Computed values

Compound, Symmetry, Theory, Fermi-level density of states [per eV per atom]
CrNi9Zn2, P4/mmm, DFT-r2SCAN, 0.70
TiNi6Sn, P4/mmm, DFT-r2SCAN, 0.29
Ca4Mg3Ir2, C2/m, DFT-r2SCAN, 0.53
Sr2NiGe2, C2/m, DFT-r2SCAN, 0.60